Computed values

Compound, System, Method, Remark, E(0/-1) − EV in terms of the 4H-SiC valence band edge [eV], "ε(0/-1) relative to the conduction band minimum of 4H-SiC, measured downward [eV]", "Trap energy ET − EV for the 0/-1 transition, with respect to the a-SiO2 valence band [eV]", Depth of the (0/-1) defect level below the conduction band edge of amorphous SiO2 [eV]
antimony in place of silicon close to where SiO2 meets the polar surfaces of the 4H polytype of SiC, "4H-SiC(000-1)/SiO2, C face, interface 2, 1.3 Å inside the SiC, site coordination 4 C", HSE, one site in one model; a metastable level; includes a wider rearrangement of the stack; not converged with the cell's size; this method missed its lab check, 0.85, 2.28, 3.22, 4.25